Computed values

When B2HfO6Tl2 [R-3m] is calculated with r²SCAN+rVV10 shifted to the HSE06 gap, the index of refraction at 589 nm for light polarized perpendicular to the c-axis is 2.15 and the refractive index for 589 nm light polarised parallel to the c-axis is 2.03. When Ag2In2SeS3 [C2] is calculated with r²SCAN+rVV10 shifted to the HSE06 gap, the n(589 nm) nearly ⊥ bc is 2.65, the n (E ∥ b, λ = 589 nm) is 2.76 and the RI at 589 nm (4° from the c axis) is 2.78. When CsMnPuS3 [Cmcm] is calculated with r²SCAN+rVV10 shifted to the HSE06 gap, the refractive index along the a axis at 589 nm is 2.49, the n (E ∥ b, λ = 589 nm) is 2.10 and the refractive index for 589 nm light polarised parallel to the c-axis is 2.54. We ran r²SCAN shifted to the HSE06 gap on HfK2Li2Se4 [C2/m] and found that its refractive index for 589 nm light polarised parallel to the c-axis is 2.46, its refractive index at 589 nm normal to the bc plane is 2.56 and its n (E ∥ b, λ = 589 nm) is 2.95.